First-principles data

According to r2SCAN+rVV10, Pt$_{2}$CrSe$_{6}$ [C2/m, monoclinic] (evaluated at temperature T = 300 K) has a percentage ratio of third-order to harmonic forces under classical thermal sampling of 17, a Γ$_{4ph}$ as a percentage of Γ$_{total}$ for heat-carrying phonons of 7 and a wave-like tunneling share of κ$_{L}$ in percent of 1.
According to PBEsol with spin–orbit coupling, TaNb2Sn [P42/mmc] has a bulk resistivity at room temperature of 140 micro-ohm cm.
At the HSE06 with spin–orbit coupling level, Th$_{3}$P$_{4}$ [I$\bar{4}$3d, cubic] shows a n$_{i}$(300 K) of 5.5e+14 per cm³, a n$_{i}$(600 K) of 3.7e+17 per cm³ and a n$_{i}$(900 K) of 4.5e+18 per cm³.
According to HSE06 with spin–orbit coupling, conduction electrons in Y$_{2}$SeS$_{2}$ [Immm, orthorhombic] has a S at carrier concentration 1e+18 cm⁻³ and T = 600 K of -521 μV/K, a S at carrier concentration 1e+19 cm⁻³ and T = 600 K of -326 μV/K, a S at carrier concentration 1e+20 cm⁻³ and T = 600 K of -153 μV/K and a S at carrier concentration 1e+21 cm⁻³ and T = 600 K of -74 μV/K.
At the HSE06 with spin–orbit coupling level, holes in MgHgCd2Se4 [I-42m] shows a peak thermoelectric power factor per relaxation time at 300 K of 7.1 ×10¹⁰ W/(m K² s), a peak thermoelectric power factor per relaxation time at 600 K of 24 ×10¹⁰ W/(m K² s) and a peak thermoelectric power factor per relaxation time at 900 K of 46 ×10¹⁰ W/(m K² s).
According to r2SCAN+rVV10, Sr$_{3}$In$_{2}$As$_{4}$ [Pnnm, orthorhombic] has an isochoric specific heat capacity (298 K) of 0.273 kJ/(kg K).
According to DFT-r2SCAN, LiYbP$_{4}$O$_{12}$ [C2/c, monoclinic] (evaluated at temperature T = 300 K) has a 50% quantile of the κ$_{L}$-weighted phonon frequency distribution for a 100 nm grain size of 60 1/cm and a 90% quantile of the κ$_{L}$-weighted phonon frequency distribution for a 100 nm grain size of 411 1/cm.
At the r2SCAN+rVV10 level, TlYSe2 [R-3m] shows a formation energy per atom of -1.6 eV per atom.
According to r2SCAN+U, ZnCoTeO$_{6}$ [P$\bar{3}$1c, trigonal] (evaluated at temperature T = 300 K) has a κ$_{L}$ of 6.2 W/(m·K), an isotopically pure lattice thermal conductivity of 6.3 W/(m·K), a phonon thermal conductivity for a grain size of 100 nm of 4.3 W/(m·K), a lattice thermal diffusivity of 2.2 mm²/s, a heat capacity at constant volume (C$_{v}$) of 2.86 MJ/(m³ K) and an anharmonic phonon linewidth as a percentage of phonon frequency (weighted by heat capacity) of 1.9.
According to r2SCAN with spin–orbit coupling, electrons in La2Ni5C3 [P4/mbm] (remark: The undoped crystal's own electrons and holes change the coefficient by 10 μV/K or more up to 10²¹ per cm³ at 300 K, up to 10²¹ at 600 K and up to 10²¹ at 900 K, and the second set's often at heavier doping and lower temperature too. Those values, of which some even have their sign reversed, hang on the overlap, and on giving electrons and holes the same relaxation time. r2SCAN can close a real gap) has a S at carrier concentration 1e+18 cm⁻³ and T = 600 K of 39 μV/K, a S at carrier concentration 1e+19 cm⁻³ and T = 600 K of 38 μV/K, a S at carrier concentration 1e+20 cm⁻³ and T = 600 K of 32 μV/K and a S at carrier concentration 1e+21 cm⁻³ and T = 600 K of -36 μV/K.
According to HSE06 with spin–orbit coupling, electrons in LaMgGa [P-62m] has a S at carrier concentration 1e+18 cm⁻³ and T = 300 K of -14 μV/K, a S at carrier concentration 1e+19 cm⁻³ and T = 300 K of -15 μV/K, a S at carrier concentration 1e+20 cm⁻³ and T = 300 K of -25 μV/K and a S at carrier concentration 1e+21 cm⁻³ and T = 300 K of -36 μV/K.
At the HSE06 with spin–orbit coupling level, Sc4Se5S [C2/m] shows an intrinsic Seebeck coefficient at 300 K with DOS scattering of 104 μV/K, an intrinsic Seebeck coefficient at 600 K with DOS scattering of -132 μV/K and an intrinsic Seebeck coefficient at 900 K with DOS scattering of -185 μV/K.
According to DFT-r2SCAN, TiAs$_{2}$O$_{7}$ [C2/c, monoclinic] (evaluated at temperature T = 300 K) has a percentage ratio of third-order to harmonic forces under classical thermal sampling of 15, a Γ$_{4ph}$ as a percentage of Γ$_{total}$ for heat-carrying phonons of 10 and a wave-like tunneling share of κ$_{L}$ in percent of 7.
At the DFT-r2SCAN level, In$_{7}$RhGeO$_{8}$ [F$\bar{4}$3m, cubic] shows a one-dimensional rms displacement of In atoms at 298 K of 0.082 Å, a one-dimensional rms displacement of Rh atoms at 298 K of 0.060 Å, a one-dimensional rms displacement of Ge atoms at 298 K of 0.066 Å and a one-dimensional rms displacement of O atoms at 298 K of 0.083 Å.
According to DFT-r2SCAN, Rb$_{2}$Bi$_{2}$(SeO$_{3}$)$_{3}$F$_{2}$ [Cm, monoclinic] has a theoretical bandgap of 3.8 eV.
According to HSE06 with spin–orbit coupling, Sr$_{2}$Zn$_{2}$O$_{2}$TeS [P3m1, trigonal] has a Seebeck tensor component S$_{aa}$ at 900 K without doping of -54 μV/K and an intrinsic c-axis thermopower at 900 K of -847 μV/K.